Calculated properties

According to PET-MAD-S 1.6 (machine-learned potential), GaSc2N3 in I4/mmm, no. 139 has an atomic volume of 10.8 Å3/atom. According to DFT-PBE, La2O2Se in P-3m1, no. 164 (-3% biaxial strain in the (0001) plane) (remark: without LO-TO splitting) has a maximum zone-center phonon frequency (no LO-TO splitting) of 375 1/cm. According to PBE+D3(BJ), 1T-NbSe2 (-1% biaxial strain in the (0001) plane) has an average DOS within approximately ±0.2 eV of the Fermi level of 0.532 states/eV per atom, a Fermi velocity averaged over the Fermi surface of 5.329 10⁵ m/s, an E_strained − E_unstrained of 2.157 meV per atom and an average in-plane stress (tensile positive) of -1.801 GPa. According to PBE0, berthierite (FeSb2S4) in Pnma, no. 62 (-2.4% biaxial strain in the (001) plane) has a theoretical E_g^dir of 2.890 eV.